Sc2ZnSiO6 (R3) was studied in r²SCAN, where its ΔE_f equals -3.06 eV per atom.

Within r²SCAN, CsDyS2 (cesium dysprosium sulfide) (P6_3/mmc) is found to have a magnetization M of 1.25 μB/atom.

Sn2Pb3SeTe4 (R3m) was studied in LDA, where its calculated energy gap equals 0.44 eV.

Pb2SSe2Te (P3m1) was studied in LDA, where its electronic density of states near the Fermi level (within about 0.2 eV) equals 0.200 states/eV per atom.